Crystal, Space group, Functional, Remark, Carrier concentration n = p in the undoped material at 900 K [cm^-3]
tetragonal SrPdF4, I4/mcm, r²SCAN + spin-orbit coupling, "The undoped crystal's own electrons and holes change the coefficient by 10 μV/K or more up to 10¹⁸ per cm³ at 900 K, and the second set's often at heavier doping and lower temperature too. Those values hang on the gap, and on giving electrons and holes the same relaxation time. r2SCAN usually makes a gap too narrow. HSE06 gives these bands a gap of 3.58 eV; The holes are so heavy that they may hop rather than move in bands, which the calculation assumes", 8.5e+16